Computed values

HSE12s run on Pt2Ge (P31m), Pb substituting for Pt (11-fold site), 1 in 18 finished: density of electronic states g(E) within roughly 0.4 eV on either side of the Fermi level = 0.173 states/eV per atom
HSE03 run on hexagonal TaPd₃ intermetallic (P6₃/mmc), (10-11) face, 13.2 Å film finished: vacuum work function = 4.16 eV
PBEsol run on tetragonal MgCdSSe (P4/mmm), (110) face, 16.3 Å film finished: density of electronic states g(E) within roughly 0.2 eV on either side of the Fermi level = 0.092 states/eV per atom
HSE06 run on MgCoNi2C (P4/mmm), neutral Co vacancy, 30-atom cell finished: density of electronic states g(E) within roughly 0.4 eV on either side of the Fermi level = 0.276 states/eV per atom
MACE-MPA-0 (machine-learned potential) run on monoclinic Co₃RuAg₆Cu₆ intermetallic (Pm) finished: bulk modulus B = 119 GPa
PBEsol+DMFT run on tetragonal WCo₂Pt intermetallic (I-4m2) finished: maximum PM-phase persistent d-shell moment = 0.551 μ_B, largest instantaneous d-shell magnetic moment = 1.524 μ_B
HISS run on tetragonal titanium ruthenium nickel antimonide Ti₂RuNiSb₂ (I-42d), (110) face, 4.2 Å film finished: electron affinity χ = 3.58 eV
LDA run on orthorhombic NaLiC₂N₂ (Pmc2₁) (remark: doubtful) finished: mh* (harmonic average over directions) = 6.512 m_0
PBEsol run on rhombohedral Rb₄SeTe (R-3m) finished: lowest q = 0 optical phonon frequency ν_opt (minus sign if imaginary) = 35.62 cm-1, mean electronic dielectric constant ε∞ = 3.479, directionally averaged long-wavelength refractive index = 1.865
PBEsol run on PbCd5Se6 (R3), neutral Se vacancy (site 3 of 4), 24-atom cell, from the pure elements finished: formation energy E_f = 2.30 eV
HSE06 run on MgCd5Y3Ag3 (Imm2) finished: density of electronic states g(E) within roughly 0.4 eV on either side of the Fermi level = 0.359 states/eV per atom, mixing energy relative to Mg₂YAg and Cd₂YAg in the F-43m structure = 4.730 meV per atom
PBEsol run on tetragonal Zr₃TiRh₄ intermetallic (P4/mmm), (110) face, 8.8 Å film finished: density of electronic states g(E) within roughly 0.2 eV on either side of the Fermi level = 0.907 states/eV per atom
HSE06 run on rhombohedral cadmium aluminum tin oxide CdAl₂SnO₆ (R3) finished: theoretical maximum bandgap in the neighbourhood of the Fermi energy = 3.939 eV, theoretical energy gap between occupied and unoccupied states = 3.939 eV
PBEsol run on monoclinic NiPd₃Ti₄ intermetallic (Cm) (remark: doubtful: the cell and its end members may not have kept one structure) finished: mixing energy relative to NiTi and PdTi in the P21/m structure = 23.77 meV per atom
r²SCAN run on Y2Cu2O5 (C2/m), (100) surface, 11.5 Å film finished: density of electronic states g(E) within roughly 0.2 eV on either side of the Fermi level = 0.294 states/eV per atom
HSE06 run on beta-B₂O₃ (Cmc2₁), H dopant on an O site (H_O) (3-fold site), 1 in 18 finished: a-axis length = 7.841 angstrom, b-axis lattice constant = 4.667 angstrom, c = 4.100 angstrom, ⟨dNN⟩ (dopant site, 3-fold coordination) = 1.627 angstrom, lattice volume change on a per-atom basis = 0.950 %
PBEsol run on monoclinic strontium yttrium fluoride SrY₂F₈ (C2/m) finished: median of the energy distribution of optical transitions = 12.04 eV, mh* (harmonic average over directions) = 3.847 m_0
r²SCAN run on rhombohedral lanthanum yttrium phosphide LaYP₂ (R-3m) finished: density of electronic states g(E) within roughly 0.4 eV on either side of the Fermi level = 0.083 states/eV per atom
PBEsol run on trigonal RbScGeCl₆ (P312), (11-20) face, 6.7 Å film finished: γ_surf = 0.13 J/m^2
PBEsol run on tetragonal Fe₄Rh₅Zn intermetallic (P4/mmm), (101) face, 11.6 Å film finished: magnetic moment per atom = 1.73 Bohr magnetons per atom
HISS run on In3Ga2N5 (Imm2), neutral In vacancy (site 2 of 2), 30-atom cell finished: theoretical maximum bandgap in the neighbourhood of the Fermi energy = 1.946 eV, theoretical energy gap between occupied and unoccupied states = 1.946 eV, net magnetic moment of the simulation cell (spin only) = 3 μ_B, maximum site-projected spin moment = 0.756 μ_B
LDA run on triclinic Ir₄Rh₆NiPt₃ intermetallic (P1) finished: density of electronic states g(E) within roughly 0.4 eV on either side of the Fermi level = 1.375 states/eV per atom
PBEsol run on antiferrodistortive SrTiO₃, Bi dopant on a Ti site (Bi_Ti), 1 in 8 (remark: doubtful) finished: net magnetic moment of the simulation cell (spin only) = 0.107 μ_B, maximum site-projected spin moment = 0.017 μ_B
optB88-vdW run on LiNbO3-type ZnSnO₃, Nb dopant on a Sn site (Nb_Sn), 7.14% Nb finished: theoretical maximum bandgap in the neighbourhood of the Fermi energy = 1.533 eV, theoretical energy gap between occupied and unoccupied states = 0.000 eV [lab value: undoped ZnSnO3 (R3c): band gap = 3.4 eV]
r²SCAN+SOC run on tetragonal tantalum ruthenium germanide TaRu₃Ge₂ (P4/mmm) finished: heat of formation = -0.28 eV/atom
r²SCAN+D3(BJ)-ATM run on GaSF, Cd substituting for Ga in a sheet, 1 in 12 (remark: doubtful: it includes the strain energy of another functional's geometry) finished: energy of substitution = 3.15 eV
PBEsol run on tetragonal gadolinium cobalt germanide GdCo₂Ge₂ (I4/mmm) finished: density of electronic states g(E) within roughly 0.4 eV on either side of the Fermi level = 0.720 states/eV per atom, maximum site-projected spin moment = 7.032 μ_B
rev-vdW-DF2 run on monoclinic HfSSe (C2/c), 2D sheet, 1 layer finished: VBM depth below vacuum = 6.02 eV
r²SCAN run on YPt2Al (R-3m), (11-20) surface, 4.3 Å film finished: γ_surf = 1.48 J/m^2
GAM run on orthorhombic Cu₂CdSiSe₄ (Pmn2₁), C dopant on a Se site (C_Se) (site 2 of 3), 1 in 16 finished: theoretical energy gap between occupied and unoccupied states = 0.000 eV
optB88-vdW run on cubic PtCuAl intermetallic (F-43m), (110) face, 10.2 Å film finished: density of electronic states g(E) within roughly 0.2 eV on either side of the Fermi level = 0.357 states/eV per atom
PBEsol run on GeSc2Te4 (I-4m2), (100) surface, 8.7 Å film finished: electron affinity χ = 4.21 eV